| Crystal | Symmetry | System | Functional | Remark | Result |
|---|---|---|---|---|---|
| ordered Sc0.125Al0.875N | Cm, no. 8 | Pt_Sc, ordered alloy | HSE06 hybrid DFT | a charge may not be stable; the carriers may be the host's own | highest thermodynamically stable charge state 3 e |
| amorphous Ga-Zn oxide (Ga:Zn = 1:5) | - | Zn atom (with a share of the trapped electrons; neighbours O at 2.02, 2.03 and 2.24 Å; nearest metal Zn at 2.45 Å; 3.75 Å from the defect) at interstitial H (charge -1; as a hydroxyl; nearest metals Ga at 2.4 Å, Zn at 2.6 Å, Zn at 2.7 Å, Zn at 2.8 Å and Zn at 2.8 Å) | r2SCAN meta-GGA | such values missed their lab check; a learned potential made the glass; metals trap two of the electrons, and in HSE06 such forms are almost never as stable as charge +1; includes a lasting rearrangement of the glass | zinc-67 quadrupolar coupling C_Q 21.4 MHz; quadrupolar asymmetry parameter η_Q 0.53 |
| HfO2/Si(001) stack | - | Si atom (bonded to 1 P at 2.20 Å and 3 Si at 2.37 to 2.42 Å; bonded to the added P; 1.6 Å into the Si from the interface) at a Si dangling bond (backed by two Si and one O) with P in place of the Si (charge -2; 0.4 Å into the Si from the interface) in a stack | PBEsol ΔSCF on HSE06 geometries | atoms' shifts narrowly missed their lab check; one small model of the interface; includes a wider rearrangement of the stack; the frozen core made Si's shifts 12% too large in test molecules | Si 2p core-level shift relative to the mean binding energy inside defect-free Si -0.24 eV; Si 2p core-level shift in the initial-state approximation, relative to the average for atoms inside the silicon in the absence of the defect -0.26 eV; final-state component of the Si 2p CLS (vs. defect-free Si interior average) 0.02 eV |
| amorphous InGaZnO4 | - | O atom (bonded to 1 Ga and 2 Zn; 2.66 Å from the defect) at an O vacancy holding one H (charge -1; as H on metal; the missing O was bonded to 1 In, 1 Ga and 1 Zn; nearest metals Zn at 1.7 Å, In at 1.9 Å, Ga at 2.3 Å, Ga at 2.6 Å and Ga at 3.1 Å) | LAK on r²SCAN geometries | such values missed their lab check; a learned potential made the glass; it may ionize in a larger cell; metals trap two of the electrons, and in HSE06 such forms are almost never as stable as charge +1 | ¹⁷O NMR quadrupolar coupling parameter C_Q 4.07 MHz |